PBEsol gives randomly distributed substitutional Nb on Al sites in intermetallic CuAl2 (I4/mcm, tetragonal) (18% of Al sites, equivalent to 11.9 per 100 total lattice sites) a d_min(Nb–Nb) of 2.58 Å, a shortest Nb–Cu distance of 2.56 Å, a shortest Nb–Al distance of 2.60 Å, a d_min(Cu–Cu) of 2.35 Å, a shortest Cu–Al distance of 2.37 Å and a d_min(Al–Al) of 2.58 Å.